- monoclinic HfTa₄C₅ (C2/m, #12), neutral H in an interstitial position, 30 atoms/cell: DFT-PBEsol maximum change in position of a host atom 0.120 Å